Computed values

According to r2SCAN, Ga₃AlP₃As in #160 (remark: without LO-TO splitting) has a highest-frequency Γ mode without LO–TO splitting of 446 cm^-1.
At the rVV10 level, NbSnS₂Se₂ in #187 shows a formation enthalpy of -0.5 eV atom⁻¹.
At the PBEsol level, SnGe₂Si₂ in #44 (remark: without LO-TO splitting) shows a highest-frequency Γ mode without LO–TO splitting of 442 cm^-1.
According to r2SCAN, HfGaAl₂ in #69 has a D(E) averaged from about 0.4 eV below to about 0.4 eV above EF of 0.280 states/eV per atom.
According to PET-OMAD-S (machine-learned potential), RuAl₃ in #223 has a formation enthalpy of -0.4 eV atom⁻¹.
According to LDA, FeCu₄In in #216 (remark: not the ground state) has a D(E) averaged from about 0.2 eV below to about 0.2 eV above EF of 1.133 states/eV per atom, a spin polarization near the Fermi level of -63.22 % and a largest single-site spin moment (m_max) of 2.546 μ_B.
According to LDA, Pb₂SrS₃ in #71 has a formation enthalpy of -1.2 eV atom⁻¹.
According to LDA (VWN), TiAuB in #63 has a calculated band gap of 0.0 eV.
At the r2SCAN level, Cu₁₀InSn in #12 (-0.8% (010) biaxial strain) shows an a of 7.678 Å, a lattice constant b of 7.770 Å, a lattice parameter c of 5.567 Å, a ρ of 9.250 g/cm3, an average nearest-neighbor distance ⟨dNN⟩ of 2.536 Å and a shortest bond length from Sn to its first coordination sphere of 2.631 Å.
At the PET-OMAD-S (machine-learned potential) level, Al7P2As4Sb in R3m (remark: without LO-TO splitting) shows a highest-frequency Γ mode without LO–TO splitting of 437 cm^-1.
According to PBEsol, YLaSi₂ in #26 has a compression modulus of 84 GPa.
At the SCAN+rVV10 level, PbS₂ in #140 (+3.6% uniaxial strain parallel to [100]) shows a mean atomic volume of 24 Å^3/atom.
At the r2SCAN level, Ca₅As₈ in #12 shows a mean atomic volume of 25 Å^3/atom.
At the HSE06 level, MnO in P42/mmc (remark: not the ground state) shows a net spin moment of 2.5 μB/atom.
At the optPBE-vdW level, CaRhSi in #129 shows a D(E) averaged from about 0.2 eV below to about 0.2 eV above EF of 0.499 states/eV per atom.
At the LMBJ level, InAl₃As₂Sb₂ in #6 shows a CBM effective mass of 0.22 mₑ.